DFT results

Crystal	System	Theory	Remark	Electromechanical coupling kt² [%]
columnar-ordered Sc-substituted wurtzite AlN (Sc on 25% of cation sites, filled columns parallel to the c axis)	Al36Sc12N48 supercell, zero stress	PBEsol	the same calculation in r2SCAN+rVV10 missed its lab check	16.7
Ca/Zr co-substituted wurtzite AlN with cation-site fractions of 16.7% Ca and 16.7% Zr	(0001) layer biaxially strained by +1%, one Al32Ca8Zr8N48 quasirandom cell, no configurational averaging	PBEsol	the same calculation in r2SCAN+rVV10 missed its lab check	16.7
wurtzite GaN with Mg on 12.5% of the cation sites and compensating vacancies on 4.17% of the N sites	no applied stress, one SQS realization with cell contents Ga42Mg6N46	PBEsol	not checked against measurements; the gap is narrow, which makes responses unsure	3.0
Y-doped wurtzite AlN with Y on 33.3% of cation sites	(0001) layer biaxially strained by -3%, one Al32Y16N48 quasirandom cell, no configurational averaging	r2SCAN	the same calculation in r2SCAN+rVV10 missed its lab check	5.1
wurtzite AlN with Gd on 8.33% of the cation sites	stress-free, one quasi-random Al44Gd4N48 cell	LDA	the same calculation in r2SCAN+rVV10 missed its lab check	9.3
wurtzite GaN with Zn on 18.8% of the cation sites and compensating vacancies on 6.25% of the N sites	no applied stress, one SQS realization with cell contents Ga39Zn9N45	r2SCAN+rVV10	not checked against measurements	2.3
wurtzite Al0.75Sc0.25N with Gd on 2.08% of the cation sites	stress-free, one quasi-random Al35Sc12GdN48 cell	r2SCAN	the same calculation in r2SCAN+rVV10 missed its lab check	14.5
wurtzite Al0.75Sc0.25N with P on 2.08% of the anion sites	stress-free, one quasi-random Al36Sc12PN47 cell	PBEsol	the same calculation in r2SCAN+rVV10 missed its lab check	16.8
wurtzite AlN with Mg on 8.33% of the cation sites and Si on 8.33% of the cation sites	(0001) film at 0% biaxial strain, one quasi-random Al40Mg4Si4N48 cell	r2SCAN	the same calculation in r2SCAN+rVV10 missed its lab check	6.5
wurtzite Al0.75Sc0.25N with Be on 2.08% of the cation sites and O on 2.08% of the anion sites	stress-free, one quasi-random Al35Sc12BeN47O cell	PBEsol	the same calculation in r2SCAN+rVV10 missed its lab check	18.7
Y-doped wurtzite Al0.67Sc0.33N with Y on 16.7% of cation sites	no applied stress, one SQS realization with cell contents Al24Sc16Y8N48	HSE06	the same calculation in r2SCAN+rVV10 missed its lab check	27.7
Mg/Hf co-substituted wurtzite AlN with cation-site fractions of 8.33% Mg and 8.33% Hf	(0001) layer biaxially strained by -2%, one Al40Mg4Hf4N48 quasirandom cell, no configurational averaging	r2SCAN	the same calculation in r2SCAN+rVV10 missed its lab check	5.9
wurtzite AlN with Ca on 8.33% of the cation sites and Zr on 8.33% of the cation sites	stress-free, one quasi-random Al40Ca4Zr4N48 cell	r2SCAN+rVV10	this method missed its lab check	9.5
wurtzite ZnO with 4.17% of the anions replaced by S	Zn48O46S2 supercell, zero stress	HSE06	not checked against measurements	6.8
Hf-doped wurtzite ZnO with Hf on 2.08% of cation sites and charge-compensating vacancies on 2.08% of cation sites	no applied stress, one SQS realization with cell contents Zn46HfO48	r2SCAN+rVV10	not checked against measurements	12.8
In-doped wurtzite GaN with In on 33.3% of cation sites	(0001) layer biaxially strained by -2%, one Ga32In16N48 quasirandom cell, no configurational averaging	LDA	not checked against measurements	1.4
La-doped wurtzite Al0.67Sc0.33N with La on 16.7% of cation sites	(0001) layer biaxially strained by +2%, one Al24Sc16La8N48 quasirandom cell, no configurational averaging	PBEsol	the same calculation in r2SCAN+rVV10 missed its lab check	21.0
wurtzite AlN with Ca on 16.7% of the cation sites and Si on 16.7% of the cation sites	stress-free, one quasi-random Al32Ca8Si8N48 cell	r2SCAN	the same calculation in r2SCAN+rVV10 missed its lab check; functionals disagree widely	2.4
In-doped wurtzite ZnO with In on 4.17% of cation sites and charge-compensating vacancies on 2.08% of cation sites	no applied stress, one SQS realization with cell contents Zn45In2O48	r2SCAN	not checked against measurements	19.2
Mg/Ta co-substituted wurtzite AlN with cation-site fractions of 25% Mg and 12.5% Ta	(0001) layer biaxially strained by 0%, one Al30Mg12Ta6N48 quasirandom cell, no configurational averaging	r2SCAN+rVV10	this method missed its lab check	15.4